Relaxed structures from a DFT study of these cases:
- a layer of atomic O on the Ru(10-10) surface; 14.4 O atoms/nm²
- subsurface interstitial O under the Ru(10-10) surface
- inward diffusion of O at the Ru(10-10) surface
- outward diffusion of O at the Ru(10-10) surface
- the transition state for diffusion of O into the Ru(10-10) surface

They can include metastable forms, forms that only their symmetry keeps from distorting, and reference structures, such as a clean host or a free molecule. Many lattices were held, and may come from another functional. Learned potentials proposed many of the starting structures, and made any amorphous part.

A slab (10 O and 60 Ru atoms), relaxed in rev-vdW-DF2 with the first 18 atoms held:
70
Lattice="8.127 0 0 0 8.5463 0 0 0 23.7" pbc="T T F"
Ru 1.355 1.068 5.5
Ru 4.064 1.068 5.5
Ru 6.772 1.068 5.5
Ru 1.355 5.341 5.5
Ru 4.064 5.341 5.5
Ru 6.772 5.341 5.5
Ru 0 3.205 6.282
Ru 2.709 3.205 6.282
Ru 5.418 3.205 6.282
Ru 0 7.478 6.282
Ru 2.709 7.478 6.282
Ru 5.418 7.478 6.282
Ru 0 1.068 7.846
Ru 2.709 1.068 7.846
Ru 5.418 1.068 7.846
Ru 0 5.341 7.846
Ru 2.709 5.341 7.846
Ru 5.418 5.341 7.846
Ru 1.355 3.202 8.594
Ru 4.063 3.202 8.594
Ru 6.772 3.202 8.585
Ru 1.352 7.481 8.605
Ru 4.065 7.481 8.605
Ru 6.772 7.481 8.598
Ru 1.354 1.064 10.196
Ru 4.064 1.063 10.196
Ru 6.772 1.06 10.164
Ru 1.349 5.346 10.177
Ru 4.069 5.345 10.177
Ru 6.773 5.342 10.17
Ru 2.709 3.206 10.945
Ru 5.421 3.199 10.952
Ru 8.124 3.199 10.951
Ru 0.01 7.481 10.985
Ru 2.709 7.482 10.953
Ru 5.408 7.481 10.985
Ru 2.709 1.051 12.547
Ru 0.004 5.346 12.513
Ru 5.414 5.346 12.513
Ru 2.709 5.373 12.516
Ru 5.43 1.05 12.573
Ru 8.114 1.05 12.573
Ru 1.352 3.208 13.229
Ru 4.066 3.207 13.229
Ru 6.772 3.191 13.273
Ru 6.773 7.455 13.282
Ru 1.344 7.47 13.361
Ru 4.074 7.47 13.361
Ru 1.322 5.325 14.849
Ru 4.096 5.325 14.85
Ru 1.306 1.118 14.858
Ru 4.112 1.119 14.858
Ru 6.773 5.481 14.942
Ru 6.773 0.961 15.017
Ru 2.707 3.188 15.597
Ru 5.436 3.254 15.554
Ru 8.11 3.253 15.553
Ru 0.183 7.506 15.768
Ru 5.236 7.506 15.768
O 2.709 0.419 16.008
Ru 2.709 7.106 16.058
O 5.435 5.048 16.389
O 8.111 5.048 16.39
O 2.71 5.051 16.426
O 1.271 2.231 16.596
O 4.146 2.233 16.595
O 6.773 2.284 16.604
O 6.773 8.347 16.7
O 1.204 7.368 17.314
O 4.215 7.366 17.315

A slab (10 O and 60 Ru atoms), relaxed in rev-vdW-DF2 with the first 18 atoms held:
70
Lattice="8.127 0 0 0 8.5463 0 0 0 23.7" pbc="T T F"
Ru 1.355 1.068 5.5
Ru 4.064 1.068 5.5
Ru 6.772 1.068 5.5
Ru 1.355 5.341 5.5
Ru 4.064 5.341 5.5
Ru 6.772 5.341 5.5
Ru 0 3.205 6.282
Ru 2.709 3.205 6.282
Ru 5.418 3.205 6.282
Ru 0 7.478 6.282
Ru 2.709 7.478 6.282
Ru 5.418 7.478 6.282
Ru 0 1.068 7.846
Ru 2.709 1.068 7.846
Ru 5.418 1.068 7.846
Ru 0 5.341 7.846
Ru 2.709 5.341 7.846
Ru 5.418 5.341 7.846
Ru 1.355 3.206 8.586
Ru 4.064 3.205 8.594
Ru 6.772 3.205 8.594
Ru 1.354 7.476 8.599
Ru 4.062 7.477 8.607
Ru 6.773 7.477 8.607
Ru 1.354 1.062 10.171
Ru 4.063 1.063 10.184
Ru 6.773 1.063 10.183
Ru 1.355 5.349 10.167
Ru 4.067 5.349 10.183
Ru 6.769 5.349 10.182
Ru 2.711 3.205 10.947
Ru 8.125 3.205 10.947
Ru 5.418 3.205 10.955
Ru 2.716 7.476 10.989
Ru 5.418 7.47 10.969
Ru 8.12 7.476 10.988
Ru 5.418 1.042 12.53
Ru 2.72 1.058 12.518
Ru 8.115 1.058 12.518
Ru 0.001 5.352 12.549
Ru 2.707 5.353 12.549
Ru 5.418 5.355 12.556
Ru 1.354 3.2 13.235
Ru 4.058 3.209 13.243
Ru 6.777 3.209 13.244
Ru 1.354 7.496 13.317
Ru 4.06 7.491 13.35
Ru 6.775 7.491 13.353
Ru 1.355 5.386 14.814
Ru 1.356 0.991 14.94
Ru 3.999 1.057 14.879
Ru 6.839 1.058 14.881
Ru 4.014 5.315 14.871
Ru 6.823 5.313 14.872
Ru 0.052 3.204 15.575
Ru 2.66 3.204 15.573
Ru 5.418 3.199 15.591
Ru 0.035 7.392 15.846
Ru 2.672 7.391 15.847
O 5.419 5.973 16.044
Ru 5.419 7.816 16.101
O 5.418 1.333 16.394
O 0.018 1.411 16.406
O 2.693 1.413 16.405
O 4.001 4.169 16.596
O 6.837 4.167 16.596
O 1.356 4.355 16.555
O 1.354 7.185 17.217
O 3.921 7.599 17.285
O 6.915 7.6 17.285

A slab (10 O and 60 Ru atoms), relaxed in rev-vdW-DF2 with the first 18 atoms held:
70
Lattice="8.127 0 0 0 8.5463 0 0 0 23.7" pbc="T T F"
Ru 1.355 1.068 5.5
Ru 4.064 1.068 5.5
Ru 6.772 1.068 5.5
Ru 1.355 5.341 5.5
Ru 4.064 5.341 5.5
Ru 6.772 5.341 5.5
Ru 0 3.205 6.282
Ru 2.709 3.205 6.282
Ru 5.418 3.205 6.282
Ru 0 7.478 6.282
Ru 2.709 7.478 6.282
Ru 5.418 7.478 6.282
Ru 0 1.068 7.846
Ru 2.709 1.068 7.846
Ru 5.418 1.068 7.846
Ru 0 5.341 7.846
Ru 2.709 5.341 7.846
Ru 5.418 5.341 7.846
Ru 1.354 3.207 8.598
Ru 4.059 3.206 8.602
Ru 6.776 3.206 8.601
Ru 1.354 7.478 8.59
Ru 4.062 7.478 8.594
Ru 6.774 7.478 8.593
Ru 1.354 1.068 10.179
Ru 4.061 1.069 10.18
Ru 6.775 1.069 10.18
Ru 1.354 5.334 10.168
Ru 4.063 5.341 10.188
Ru 6.772 5.341 10.188
Ru 5.418 3.209 10.94
Ru 5.418 7.477 10.942
Ru 2.719 3.207 10.983
Ru 8.117 3.207 10.983
Ru 0 7.47 10.961
Ru 2.708 7.47 10.961
Ru 2.716 1.07 12.523
Ru 5.418 1.097 12.51
Ru 8.119 1.07 12.523
Ru 5.418 5.335 12.534
Ru 0.014 5.332 12.577
Ru 2.694 5.333 12.577
Ru 1.354 3.182 13.282
Ru 4.05 3.207 13.3
Ru 6.785 3.207 13.3
Ru 1.354 7.483 13.281
Ru 4.071 7.477 13.25
Ru 6.764 7.476 13.25
Ru 4.098 1.147 14.907
Ru 6.738 1.147 14.907
Ru 1.354 1.167 14.926
Ru 4.054 5.347 14.865
Ru 6.782 5.347 14.865
Ru 1.354 5.29 14.951
Ru 2.778 7.575 15.53
Ru 8.057 7.575 15.53
Ru 5.417 7.45 15.635
Ru 2.844 3.279 15.709
Ru 7.991 3.279 15.709
O 5.418 4.574 16.037
O 0 0.811 16.375
O 2.708 0.811 16.374
O 5.418 0.758 16.511
O 1.354 6.64 16.498
Ru 5.418 2.783 16.644
O 3.979 6.461 16.601
O 6.856 6.461 16.601
O 1.354 4.147 16.651
O 3.75 3.074 17.384
O 7.086 3.074 17.384

A slab (10 O and 60 Ru atoms), relaxed in rev-vdW-DF2 with the first 18 atoms held:
70
Lattice="8.127 0 0 0 8.5463 0 0 0 23.7" pbc="T T F"
Ru 1.355 1.068 5.5
Ru 4.064 1.068 5.5
Ru 6.772 1.068 5.5
Ru 1.355 5.341 5.5
Ru 4.064 5.341 5.5
Ru 6.772 5.341 5.5
Ru 0 3.205 6.282
Ru 2.709 3.205 6.282
Ru 5.418 3.205 6.282
Ru 0 7.478 6.282
Ru 2.709 7.478 6.282
Ru 5.418 7.478 6.282
Ru 0 1.068 7.846
Ru 2.709 1.068 7.846
Ru 5.418 1.068 7.846
Ru 0 5.341 7.846
Ru 2.709 5.341 7.846
Ru 5.418 5.341 7.846
Ru 1.351 3.204 8.595
Ru 4.067 3.204 8.595
Ru 6.772 3.204 8.599
Ru 1.354 7.48 8.603
Ru 4.064 7.48 8.603
Ru 6.772 7.479 8.601
Ru 1.354 1.062 10.185
Ru 4.064 1.062 10.185
Ru 6.772 1.071 10.186
Ru 6.772 5.344 10.174
Ru 1.358 5.351 10.173
Ru 4.059 5.351 10.173
Ru 2.709 3.208 10.949
Ru 0.016 3.206 10.965
Ru 5.402 3.206 10.965
Ru 0 7.475 10.971
Ru 2.709 7.47 10.979
Ru 5.417 7.475 10.971
Ru 0.018 1.053 12.535
Ru 2.709 1.074 12.523
Ru 5.4 1.053 12.534
Ru 0.005 5.349 12.549
Ru 5.413 5.349 12.549
Ru 2.709 5.33 12.571
Ru 6.773 3.202 13.247
Ru 1.361 3.189 13.267
Ru 4.057 3.189 13.267
Ru 1.361 7.502 13.313
Ru 4.057 7.502 13.313
Ru 6.772 7.499 13.314
Ru 1.394 5.35 14.812
Ru 4.023 5.35 14.812
Ru 6.772 5.38 14.787
Ru 1.325 1.046 14.915
Ru 4.093 1.045 14.914
Ru 6.772 1.002 14.978
Ru 5.484 3.227 15.53
Ru 8.06 3.227 15.53
Ru 2.708 7.368 15.824
Ru 5.432 7.36 15.803
Ru 8.112 7.36 15.803
O 2.709 1.815 16.207
O 0.031 1.42 16.415
O 5.386 1.419 16.415
O 1.389 4.206 16.512
O 4.029 4.205 16.511
O 6.772 4.397 16.544
O 6.772 7.208 17.166
O 1.353 7.255 17.162
O 4.064 7.255 17.162
Ru 2.709 3.233 17.466
O 2.717 3.052 19.127

A slab (10 O and 60 Ru atoms), relaxed in rev-vdW-DF2 with the first 18 atoms held:
70
Lattice="8.127 0 0 0 8.5463 0 0 0 23.7" pbc="T T F"
Ru 1.355 1.068 5.5
Ru 4.064 1.068 5.5
Ru 6.772 1.068 5.5
Ru 1.355 5.341 5.5
Ru 4.064 5.341 5.5
Ru 6.772 5.341 5.5
Ru 0 3.205 6.282
Ru 2.709 3.205 6.282
Ru 5.418 3.205 6.282
Ru 0 7.478 6.282
Ru 2.709 7.478 6.282
Ru 5.418 7.478 6.282
Ru 0 1.068 7.846
Ru 2.709 1.068 7.846
Ru 5.418 1.068 7.846
Ru 0 5.341 7.846
Ru 2.709 5.341 7.846
Ru 5.418 5.341 7.846
Ru 1.355 3.205 8.599
Ru 4.063 3.205 8.599
Ru 6.772 3.203 8.597
Ru 1.357 7.476 8.601
Ru 4.061 7.476 8.601
Ru 6.772 7.479 8.6
Ru 1.356 1.068 10.182
Ru 4.061 1.068 10.182
Ru 6.772 1.069 10.18
Ru 1.347 5.34 10.179
Ru 4.07 5.34 10.179
Ru 6.772 5.338 10.164
Ru 2.708 3.21 10.987
Ru 5.425 3.197 10.968
Ru 8.119 3.197 10.967
Ru 0.007 7.479 10.955
Ru 2.709 7.479 10.979
Ru 5.411 7.479 10.955
Ru 0.02 1.029 12.514
Ru 2.708 1.045 12.529
Ru 5.396 1.029 12.514
Ru 0.09 5.427 12.508
Ru 5.326 5.428 12.508
Ru 2.707 5.345 12.596
Ru 1.373 3.169 13.273
Ru 4.043 3.17 13.273
Ru 6.772 7.511 13.326
Ru 6.772 2.957 13.387
Ru 1.347 7.504 13.369
Ru 4.069 7.504 13.369
O 6.771 4.889 13.721
Ru 1.389 1.063 14.948
Ru 4.028 1.063 14.948
Ru 1.325 5.353 14.864
Ru 4.091 5.353 14.864
Ru 6.772 0.966 14.973
Ru 0.004 3.169 15.726
Ru 5.413 3.169 15.725
Ru 2.707 3.274 15.652
Ru 6.771 5.429 15.657
Ru 2.708 7.364 15.854
Ru 0.135 7.466 15.868
Ru 5.282 7.466 15.868
O 0.004 1.191 16.435
O 5.413 1.19 16.435
O 2.708 1.437 16.441
O 1.343 4.34 16.624
O 4.072 4.34 16.623
O 6.771 3.942 16.971
O 6.772 6.772 17.071
O 1.386 7.227 17.248
O 4.03 7.226 17.247

A slab (10 O and 60 Ru atoms), relaxed in rev-vdW-DF2 with the first 18 atoms held:
70
Lattice="8.127 0 0 0 8.5463 0 0 0 23.7" pbc="T T F"
Ru 1.355 1.068 5.5
Ru 4.064 1.068 5.5
Ru 6.772 1.068 5.5
Ru 1.355 5.341 5.5
Ru 4.064 5.341 5.5
Ru 6.772 5.341 5.5
Ru 0 3.205 6.282
Ru 2.709 3.205 6.282
Ru 5.418 3.205 6.282
Ru 0 7.478 6.282
Ru 2.709 7.478 6.282
Ru 5.418 7.478 6.282
Ru 0 1.068 7.846
Ru 2.709 1.068 7.846
Ru 5.418 1.068 7.846
Ru 0 5.341 7.846
Ru 2.709 5.341 7.846
Ru 5.418 5.341 7.846
Ru 1.355 3.199 8.6
Ru 4.061 3.208 8.593
Ru 6.775 3.208 8.593
Ru 1.355 7.479 8.611
Ru 4.056 7.475 8.608
Ru 6.78 7.475 8.608
Ru 1.355 1.055 10.204
Ru 4.054 1.064 10.177
Ru 6.782 1.064 10.177
Ru 1.355 5.343 10.19
Ru 4.048 5.346 10.177
Ru 6.788 5.346 10.177
Ru 5.418 3.239 10.942
Ru 5.418 7.444 10.935
Ru 0.005 3.204 10.978
Ru 2.704 3.204 10.978
Ru 2.712 7.469 11.004
Ru 8.124 7.469 11.004
Ru 5.418 1.12 12.312
Ru 0.018 1.061 12.562
Ru 2.692 1.061 12.561
Ru 2.721 5.329 12.578
Ru 5.418 5.336 12.58
Ru 8.116 5.33 12.578
Ru 1.355 3.197 13.294
Ru 4.051 3.176 13.305
Ru 6.786 3.176 13.305
Ru 6.821 7.457 13.349
Ru 1.355 7.486 13.36
Ru 4.016 7.456 13.35
O 5.417 0.365 14.089
Ru 1.354 5.365 14.844
Ru 4.068 5.34 14.856
Ru 6.768 5.34 14.855
Ru 1.355 1.006 15.097
Ru 3.89 1.005 15.15
Ru 6.945 1.004 15.15
Ru 0.024 3.244 15.646
Ru 2.685 3.245 15.646
Ru 5.418 3.169 15.656
Ru 0.004 7.28 15.936
Ru 2.704 7.28 15.936
Ru 5.417 7.253 15.981
O 5.418 1.375 16.515
O 0.067 1.479 16.572
O 2.642 1.479 16.572
O 4.077 4.295 16.593
O 6.759 4.295 16.593
O 1.354 4.379 16.612
O 4.038 7.056 17.29
O 6.797 7.058 17.29
O 1.354 7.18 17.291

A slab (10 O and 60 Ru atoms), relaxed in rev-vdW-DF2 with the first 18 atoms held:
70
Lattice="8.127 0 0 0 8.5463 0 0 0 23.7" pbc="T T F"
Ru 1.355 1.068 5.5
Ru 4.064 1.068 5.5
Ru 6.772 1.068 5.5
Ru 1.355 5.341 5.5
Ru 4.064 5.341 5.5
Ru 6.772 5.341 5.5
Ru 0 3.205 6.282
Ru 2.709 3.205 6.282
Ru 5.418 3.205 6.282
Ru 0 7.478 6.282
Ru 2.709 7.478 6.282
Ru 5.418 7.478 6.282
Ru 0 1.068 7.846
Ru 2.709 1.068 7.846
Ru 5.418 1.068 7.846
Ru 0 5.341 7.846
Ru 2.709 5.341 7.846
Ru 5.418 5.341 7.846
Ru 1.356 3.204 8.595
Ru 4.064 3.207 8.594
Ru 6.77 3.205 8.595
Ru 1.358 7.477 8.605
Ru 4.063 7.476 8.593
Ru 6.771 7.476 8.608
Ru 1.355 1.063 10.184
Ru 4.066 1.06 10.183
Ru 6.77 1.062 10.181
Ru 1.354 5.348 10.177
Ru 6.769 5.344 10.179
Ru 4.061 5.351 10.178
Ru 8.126 3.214 10.942
Ru 2.707 3.213 10.957
Ru 5.419 3.208 10.962
Ru 2.708 7.474 10.997
Ru 5.424 7.472 10.985
Ru 8.121 7.468 10.951
Ru 0.005 1.067 12.494
Ru 2.713 1.07 12.511
Ru 5.413 1.06 12.514
Ru 2.711 5.349 12.561
Ru 5.412 5.347 12.564
Ru 8.12 5.335 12.57
Ru 1.352 3.2 13.264
Ru 4.065 3.178 13.262
Ru 6.77 3.179 13.264
Ru 1.378 7.505 13.313
Ru 6.745 7.496 13.333
Ru 4.063 7.5 13.354
Ru 4.053 5.339 14.827
Ru 6.753 5.337 14.844
Ru 1.393 1.083 14.916
Ru 1.346 5.384 14.852
O 0.013 7.925 14.924
Ru 6.739 1.014 14.967
Ru 4.061 1.058 14.966
Ru 2.644 3.231 15.593
Ru 5.46 3.191 15.588
Ru 0.014 3.251 15.642
Ru 2.803 7.381 15.762
Ru 5.345 7.291 15.92
O 0.008 1.412 16.405
O 2.71 1.415 16.431
O 5.417 1.366 16.44
O 4.065 4.282 16.545
O 6.769 4.291 16.605
O 1.349 4.367 16.611
Ru 7.921 6.871 16.586
O 1.439 7.354 17.125
O 3.969 7.235 17.223
O 6.397 6.785 17.5

A slab (10 O and 60 Ru atoms), relaxed in rev-vdW-DF2 with the first 18 atoms held:
70
Lattice="8.127 0 0 0 8.5463 0 0 0 23.7" pbc="T T F"
Ru 1.355 1.068 5.5
Ru 4.064 1.068 5.5
Ru 6.772 1.068 5.5
Ru 1.355 5.341 5.5
Ru 4.064 5.341 5.5
Ru 6.772 5.341 5.5
Ru 0 3.205 6.282
Ru 2.709 3.205 6.282
Ru 5.418 3.205 6.282
Ru 0 7.478 6.282
Ru 2.709 7.478 6.282
Ru 5.418 7.478 6.282
Ru 0 1.068 7.846
Ru 2.709 1.068 7.846
Ru 5.418 1.068 7.846
Ru 0 5.341 7.846
Ru 2.709 5.341 7.846
Ru 5.418 5.341 7.846
Ru 1.358 3.202 8.595
Ru 4.064 3.206 8.605
Ru 6.769 3.202 8.595
Ru 1.366 7.472 8.598
Ru 4.063 7.472 8.62
Ru 6.761 7.472 8.598
Ru 1.384 1.072 10.178
Ru 4.064 1.068 10.197
Ru 6.743 1.072 10.178
Ru 1.354 5.322 10.178
Ru 4.064 5.346 10.197
Ru 6.773 5.322 10.178
Ru 0 7.568 10.798
Ru 0 3.144 10.911
Ru 2.715 3.214 10.974
Ru 5.412 3.215 10.973
Ru 2.709 7.462 10.994
Ru 5.418 7.462 10.994
Ru 2.741 1.084 12.518
Ru 5.385 1.084 12.518
Ru 0 1.065 12.557
Ru 0 4.997 12.578
Ru 2.709 5.322 12.596
Ru 5.418 5.322 12.596
O -0.001 6.902 12.613
Ru 4.063 3.201 13.308
Ru 4.063 7.501 13.31
Ru 1.396 3.099 13.355
Ru 6.731 3.098 13.356
Ru 1.515 7.632 13.542
Ru 6.611 7.632 13.542
Ru 1.361 5.353 14.854
Ru 4.064 5.403 14.853
Ru 6.765 5.354 14.854
Ru 4.063 1.024 15.026
Ru 1.353 1.076 15.103
Ru 6.774 1.075 15.104
Ru 2.735 3.247 15.672
Ru 5.393 3.248 15.673
Ru 8.125 3.258 15.688
Ru 8.125 7.322 15.906
Ru 2.623 7.355 15.924
Ru 5.503 7.355 15.925
O 2.742 1.426 16.515
O 5.385 1.426 16.515
O 0 1.451 16.552
O 1.368 4.37 16.608
O 4.064 4.388 16.617
O 6.758 4.373 16.609
O 4.062 7.216 17.178
O 1.341 7.177 17.292
O 6.784 7.18 17.294

A slab (10 O and 60 Ru atoms), relaxed in rev-vdW-DF2 with the first 18 atoms held:
70
Lattice="8.127 0 0 0 8.5463 0 0 0 23.7" pbc="T T F"
Ru 1.355 1.068 5.5
Ru 4.064 1.068 5.5
Ru 6.772 1.068 5.5
Ru 1.355 5.341 5.5
Ru 4.064 5.341 5.5
Ru 6.772 5.341 5.5
Ru 0 3.205 6.282
Ru 2.709 3.205 6.282
Ru 5.418 3.205 6.282
Ru 0 7.478 6.282
Ru 2.709 7.478 6.282
Ru 5.418 7.478 6.282
Ru 0 1.068 7.846
Ru 2.709 1.068 7.846
Ru 5.418 1.068 7.846
Ru 0 5.341 7.846
Ru 2.709 5.341 7.846
Ru 5.418 5.341 7.846
Ru 1.36 3.184 8.615
Ru 4.063 3.204 8.614
Ru 6.767 3.184 8.615
Ru 1.357 7.491 8.57
Ru 4.064 7.495 8.627
Ru 6.77 7.491 8.57
Ru 1.512 5.473 10.116
Ru 6.615 5.473 10.116
Ru 1.411 0.983 10.176
Ru 6.716 0.982 10.176
Ru 4.063 1.068 10.218
Ru 4.063 5.333 10.23
Ru 0 2.832 10.997
Ru 2.711 3.185 10.992
Ru 5.416 3.185 10.992
O 0 4.722 11.012
Ru 0 7.492 11.028
Ru 2.746 7.493 11.043
Ru 5.381 7.493 11.043
Ru 2.711 1.061 12.577
Ru 5.415 1.061 12.577
Ru 2.709 5.333 12.604
Ru 5.417 5.333 12.604
Ru 0 0.981 12.655
Ru 0 5.454 12.792
Ru 1.351 3.17 13.326
Ru 4.064 3.189 13.313
Ru 6.776 3.17 13.327
Ru 1.388 7.514 13.423
Ru 4.063 7.517 13.388
Ru 6.738 7.514 13.424
Ru 1.374 5.372 14.905
Ru 4.063 5.377 14.863
Ru 6.752 5.371 14.905
Ru 1.363 1.008 15.033
Ru 4.063 1.009 15.026
Ru 6.764 1.008 15.033
Ru 0 3.219 15.683
Ru 2.714 3.234 15.676
Ru 5.412 3.234 15.676
Ru 2.699 7.352 15.922
Ru 5.428 7.352 15.922
Ru 8.126 7.358 15.921
O 0 1.39 16.489
O 2.722 1.409 16.493
O 5.404 1.409 16.493
O 1.355 4.321 16.639
O 4.063 4.349 16.618
O 6.772 4.321 16.639
O 1.353 7.204 17.277
O 4.063 7.209 17.263
O 6.773 7.204 17.278

A slab (10 O and 60 Ru atoms), relaxed in rev-vdW-DF2 with the first 18 atoms held:
70
Lattice="8.127 0 0 0 8.5463 0 0 0 23.7" pbc="T T F"
Ru 1.355 1.068 5.5
Ru 4.064 1.068 5.5
Ru 6.772 1.068 5.5
Ru 1.355 5.341 5.5
Ru 4.064 5.341 5.5
Ru 6.772 5.341 5.5
Ru 0 3.205 6.282
Ru 2.709 3.205 6.282
Ru 5.418 3.205 6.282
Ru 0 7.478 6.282
Ru 2.709 7.478 6.282
Ru 5.418 7.478 6.282
Ru 0 1.068 7.846
Ru 2.709 1.068 7.846
Ru 5.418 1.068 7.846
Ru 0 5.341 7.846
Ru 2.709 5.341 7.846
Ru 5.418 5.341 7.846
Ru 1.36 3.221 8.613
Ru 4.063 3.202 8.612
Ru 6.766 3.221 8.613
Ru 1.358 7.466 8.573
Ru 4.063 7.461 8.626
Ru 6.769 7.466 8.573
Ru 1.507 0.942 10.124
Ru 6.619 0.942 10.124
Ru 4.063 1.072 10.247
Ru 4.063 5.34 10.204
Ru 1.415 5.428 10.163
Ru 6.712 5.428 10.163
O 0 1.7 11.034
Ru 2.713 3.223 10.987
Ru 5.414 3.223 10.987
Ru 0 3.584 10.986
Ru 0 7.45 11.019
Ru 2.742 7.457 11.043
Ru 5.384 7.457 11.043
Ru 2.707 1.063 12.573
Ru 5.419 1.063 12.574
Ru 2.714 5.333 12.603
Ru 5.412 5.333 12.603
Ru -0.001 5.417 12.678
Ru 8.126 0.915 12.791
Ru 1.341 3.215 13.312
Ru 4.063 3.185 13.315
Ru 6.785 3.215 13.313
Ru 1.398 7.48 13.431
Ru 4.063 7.491 13.383
Ru 6.728 7.48 13.432
Ru 1.363 5.354 14.875
Ru 4.063 5.36 14.866
Ru 6.763 5.354 14.875
Ru 1.363 0.979 15.046
Ru 4.062 0.987 15.035
Ru 6.76 0.979 15.047
Ru 2.711 3.215 15.671
Ru 5.414 3.216 15.671
Ru 8.126 3.205 15.67
Ru 2.694 7.328 15.921
Ru 5.43 7.328 15.921
Ru 8.125 7.318 15.917
O 2.737 1.401 16.504
O 5.387 1.402 16.504
O 8.126 1.4 16.5
O 1.352 4.313 16.616
O 4.063 4.323 16.616
O 6.773 4.313 16.616
O 1.35 7.17 17.275
O 4.062 7.179 17.258
O 6.774 7.17 17.276

A slab (10 O and 60 Ru atoms), relaxed in rev-vdW-DF2 with the first 18 atoms held:
70
Lattice="8.127 0 0 0 8.5463 0 0 0 23.7" pbc="T T F"
Ru 1.355 1.068 5.5
Ru 4.064 1.068 5.5
Ru 6.772 1.068 5.5
Ru 1.355 5.341 5.5
Ru 4.064 5.341 5.5
Ru 6.772 5.341 5.5
Ru 0 3.205 6.282
Ru 2.709 3.205 6.282
Ru 5.418 3.205 6.282
Ru 0 7.478 6.282
Ru 2.709 7.478 6.282
Ru 5.418 7.478 6.282
Ru 0 1.068 7.846
Ru 2.709 1.068 7.846
Ru 5.418 1.068 7.846
Ru 0 5.341 7.846
Ru 2.709 5.341 7.846
Ru 5.418 5.341 7.846
Ru 1.354 3.206 8.59
Ru 4.064 3.203 8.591
Ru 6.774 3.206 8.59
Ru 1.353 7.476 8.601
Ru 4.065 7.477 8.602
Ru 6.773 7.476 8.603
Ru 1.35 1.06 10.176
Ru 4.065 1.061 10.181
Ru 6.773 1.06 10.176
Ru 1.355 5.349 10.174
Ru 4.068 5.348 10.174
Ru 6.774 5.351 10.179
Ru 2.708 3.211 10.933
Ru 5.418 3.209 10.938
Ru 8.126 3.206 10.947
Ru 0 7.474 11.001
Ru 2.716 7.472 10.993
Ru 5.415 7.475 11.007
Ru 2.71 1.071 12.508
Ru 5.414 1.068 12.522
Ru 8.125 1.063 12.536
Ru 2.702 5.349 12.546
Ru 5.436 5.334 12.549
Ru 0.002 5.343 12.576
Ru 1.354 3.175 13.237
Ru 4.06 3.196 13.221
Ru 6.778 3.17 13.24
Ru 1.36 7.525 13.331
Ru 4.066 7.51 13.323
Ru 6.784 7.514 13.349
Ru 4.044 1.175 14.845
Ru 6.772 5.328 14.824
Ru 1.387 5.352 14.837
Ru 4.05 5.351 14.803
Ru 1.34 1.078 14.955
Ru 6.76 1.063 14.984
O 4.476 7.275 15.389
Ru 0.001 3.258 15.595
Ru 2.713 3.277 15.607
Ru 5.405 3.272 15.613
Ru 1.045 7.353 16.029
Ru 6.496 7.317 16.111
O 0 1.443 16.423
O 2.74 1.398 16.44
O 5.328 1.388 16.428
O 1.364 4.349 16.593
O 6.768 4.342 16.592
O 4.06 4.424 16.576
Ru 3.867 8.292 17.107
O 7.875 7.181 17.355
O 2.286 7.5 17.477
O 5.334 7.426 17.707

A slab (10 O and 60 Ru atoms), relaxed in rev-vdW-DF2 with the first 18 atoms held:
70
Lattice="8.127 0 0 0 8.5463 0 0 0 23.7" pbc="T T F"
Ru 1.355 1.068 5.5
Ru 4.064 1.068 5.5
Ru 6.772 1.068 5.5
Ru 1.355 5.341 5.5
Ru 4.064 5.341 5.5
Ru 6.772 5.341 5.5
Ru 0 3.205 6.282
Ru 2.709 3.205 6.282
Ru 5.418 3.205 6.282
Ru 0 7.478 6.282
Ru 2.709 7.478 6.282
Ru 5.418 7.478 6.282
Ru 0 1.068 7.846
Ru 2.709 1.068 7.846
Ru 5.418 1.068 7.846
Ru 0 5.341 7.846
Ru 2.709 5.341 7.846
Ru 5.418 5.341 7.846
Ru 1.352 3.203 8.591
Ru 4.063 3.202 8.597
Ru 6.774 3.203 8.591
Ru 1.35 7.478 8.595
Ru 4.064 7.481 8.608
Ru 6.777 7.477 8.595
Ru 1.353 1.062 10.185
Ru 4.063 1.062 10.199
Ru 6.774 1.062 10.185
Ru 4.063 5.337 10.176
Ru 6.778 5.35 10.171
Ru 1.348 5.35 10.171
Ru 0 3.206 10.949
Ru 2.699 3.211 10.951
Ru 5.428 3.21 10.951
Ru 0 7.481 10.987
Ru 2.697 7.472 10.976
Ru 5.43 7.472 10.976
Ru 0 1.053 12.529
Ru 2.717 1.076 12.521
Ru 5.409 1.076 12.521
Ru 2.685 5.34 12.548
Ru 5.441 5.34 12.548
Ru -0.001 5.35 12.563
Ru 4.063 3.224 13.225
Ru 4.063 7.405 13.186
Ru 1.337 3.186 13.273
Ru 6.79 3.185 13.274
Ru 1.364 7.518 13.394
Ru 6.762 7.517 13.394
Ru 4.062 5.337 14.834
Ru 1.32 5.365 14.828
Ru 6.804 5.366 14.829
Ru 4.063 1.4 14.914
Ru 1.351 1.037 14.998
Ru 6.775 1.038 14.997
O 4.06 8.019 15.04
Ru 2.599 3.304 15.618
Ru 5.526 3.304 15.62
Ru 8.126 3.247 15.657
Ru 8.124 7.347 15.914
Ru 2.535 7.239 15.999
Ru 5.586 7.24 15.997
O 2.707 1.462 16.423
O 5.419 1.461 16.423
O -0.001 1.4 16.466
O 4.062 4.267 16.565
O 1.296 4.413 16.623
O 6.829 4.414 16.622
O 4.061 7.113 17.209
O 1.285 7.1 17.34
O 6.836 7.101 17.338
